Calculated properties

[r2SCAN+rVV10] trigonal YGeI (space group P-3m1, no. 164): flat-surface absorptance averaged over the solar spectrum = 52 %, plasmonic FOM (−Re ε/Im ε) at 633 nm = 0.00, reflectivity at 633 nm = 45 %
[r2SCAN+rVV10] orthorhombic HfGeTe4 (space group Cmc2_1, no. 36): net magnetic moment μ = 0.00 μB/atom
[DFT (r2SCAN)] rock-salt YP (space group Fm-3m, no. 225): computed electronic band gap = 0.00 eV [measured: band gap 1.0 eV]
[r2SCAN+D4] rhombohedral Lu2CI2 (space group R-3m, no. 166): volume per atom = 25.6 Å^3/atom